First-principles data

Crystal, Space group, System, Theory, Remark, Result
CNb, #225, "under uniaxial tension along [100], all other stress components relaxed", r²SCAN, past the first instability in r2SCAN, transverse strain along [010] at 7.5% tensile strain -1.1 %; transverse strain along [010] at 10% tensile strain -1.4 %; transverse strain along [010] at 12.5% tensile strain -1.6 %; transverse strain along [010] at 15% tensile strain -1.9 %; transverse strain along [010] at 17.5% tensile strain -2.2 %; transverse strain along [010] at 20% tensile strain -2.4 %
F2Mg, #136, "rutile-type, [100] uniaxial tension, all other stress components relaxed", r²SCAN, -, transverse strain along [010] at 15% tensile strain -8.1 %; transverse strain along [010] at 17.5% tensile strain -9.0 %; transverse strain along [010] at 20% tensile strain -9.8 %; transverse strain along [010] at 22.5% tensile strain -10.6 %; transverse strain along [010] at 25% tensile strain -11.3 %; transverse strain along [010] at 27.5% tensile strain -11.8 %
Ru, #194, "ordered substitutional alloy with W occupying 1/16 of the Ru sites, cell formula Ru15W, SG P-6m2, charge 0, tensile axis [0001], other σij = 0", r²SCAN, -, "ε_trans (⊥ load, ⊥ [2-1-10]) at ε_axial = +1% -0.2 %; ε_trans (⊥ load, ⊥ [2-1-10]) at ε_axial = +2.5% -0.5 %; ε_trans (⊥ load, ⊥ [2-1-10]) at ε_axial = +5% -1.0 %; ε_trans (⊥ load, ⊥ [2-1-10]) at ε_axial = +7.5% -1.4 %; ε_trans (⊥ load, ⊥ [2-1-10]) at ε_axial = +10% -1.7 %; ε_trans (⊥ load, ⊥ [2-1-10]) at ε_axial = +11.2% -1.9 %"
Al3Ni, #62, "D0_11 (Fe3C-type), axes ordered c < a < b, [100] tensile loading, lateral stresses relaxed to zero", r²SCAN, -, transverse strain along [010] at 1% tensile strain -0.3 %; transverse strain along [010] at 2.5% tensile strain -0.6 %; transverse strain along [010] at 5% tensile strain -1.1 %; transverse strain along [010] at 7.5% tensile strain -1.5 %; transverse strain along [010] at 10% tensile strain -1.9 %; transverse strain along [010] at 12.5% tensile strain -2.3 %